DFT results

Within ωB97X-D3(BJ), gaseous LuCl3⁻ (doublet, anion of: lutetium trichloride) is found to have a Hirshfeld charge on the Lu atom of 0.17 e, a Hirshfeld charge on each Cl atom of -0.39 e, a Hirshfeld spin population on the Lu atom of 0.92 and a Hirshfeld spin population on each Cl atom of 0.03.
gaseous LuF⁺ (doublet, cation of: lutetium monofluoride) was studied in ωB97X-D3(BJ), where its Hirshfeld charge on the Lu atom equals 1.26 e, its Hirshfeld charge on the F atom equals -0.26 e, its Hirshfeld spin population on the Lu atom equals 0.99 and its Hirshfeld spin population on the F atom equals 0.01.
gaseous LuBr3 (name: lutetium tribromide) was studied in ωB97X-D3(BJ), where its Hirshfeld charge on the Lu atom equals 0.75 e and its Hirshfeld charge on each Br atom equals -0.25 e.
Within ωB97X-D3(BJ), gaseous LuI⁻ (doublet, anion of: lutetium monoiodide) (remark: more diffuse functions might bind the anion more) is found to have a Hirshfeld charge on the Lu atom of -0.60 e, a Hirshfeld charge on the I atom of -0.40 e, a Hirshfeld spin population on the Lu atom of 0.99 and a Hirshfeld spin population on the I atom of 0.01.
Within ωB97X-D3(BJ), gaseous Lu(OH)2 (name: dihydroxolutetium) is found to have a Hirshfeld charge on the Lu atom of 0.60 e, a Hirshfeld charge on each hydroxo ligand of -0.30 e, a Hirshfeld spin population on the Lu atom of 0.96 and a Hirshfeld spin population on each hydroxo ligand of 0.02.